Calculations on a neutral missing O atom in tetragonal Cd1 Mg1 O4 Zn2 (space group I-42m) (at the O-rich extreme) with DFT (r2SCAN) yield a defect formation energy of 4.0 eV. Calculations on a neutral Se vacancy in Sc2GeSe (space group I41/amd) (Se-rich) with r2SCAN+rVV10 yield a defect formation energy of 4.6 eV. Calculations on a neutral Pd vacancy in Pd3Cu (space group I4/mmm) (Pd-rich) with DFT (r2SCAN) yield a defect formation energy of 1.3 eV. With r2SCAN+rVV10, we obtain for a neutral Zn vacancy in BaZnO2 (space group P3121) (Zn-rich) a defect formation energy of 5.3 eV. With DFT (r2SCAN), we obtain for a neutral missing O atom in monoclinic Nb1 O4 Ru1 (space group C2/m) (at the O-rich extreme) a defect formation energy of 4.0 eV. Calculations on a neutral missing Mo atom in cubic Mo2 O4 Zn1 (space group Fd-3m) (at the Mo-rich extreme) with r2SCAN+U yield a defect formation energy of 2.7 eV. With r2SCAN+rVV10, we obtain for a neutral missing Cu atom in monoclinic Cu1 In1 Mg1 Te3 (space group Cm) (at the Cu-rich extreme) a defect formation energy of 0.3 eV. Calculations on a neutral missing O atom in tetragonal O10 Sn1 Ti4 (space group P-42_1m) (at the O-rich extreme) with DFT (r2SCAN) yield a defect formation energy of 4.1 eV. With DFT (r2SCAN), we obtain for a neutral missing O atom in triclinic Ag2 Cu1 O4 P1 (space group P1) (at the O-rich extreme) a defect formation energy of 3.1 eV. With r2SCAN+rVV10, we obtain for a neutral missing Ge atom in tetragonal Ge1 Hg2 Te4 (space group I-4) (at the Ge-rich extreme) a defect formation energy of 1.8 eV. Calculations on a neutral missing N atom in hexagonal Ge1 N3 Ti4 (space group P6_3/mmc) (at the N-rich extreme) with DFT (r2SCAN) yield a defect formation energy of 3.1 eV. Calculations on a neutral missing S atom in olivine-type Mg2GeS4 (at the S-rich extreme) with DFT (r2SCAN) yield a defect formation energy of 1.9 eV. With hybrid DFT (HSE06), we obtain for a neutral O vacancy in O3-NaScO2 (space group R-3m) (O-rich) a defect formation energy of 6.8 eV. Calculations on a neutral missing S atom in monoclinic Bi3 S6 Sb1 (space group P2_1/m) (at the S-rich extreme) with r2SCAN+D4 yield a defect formation energy of 1.5 eV. With DFT (r2SCAN), we obtain for a neutral missing Ag atom in monoclinic Ag2 Hg1 Se2 (space group C2/m) (at the Ag-rich extreme) a defect formation energy of 0.9 eV. Calculations on a neutral Cu vacancy in NaBa2Cu3S5 (space group C2/m) (Cu-rich) with DFT (r2SCAN) yield a defect formation energy of 0.1 eV.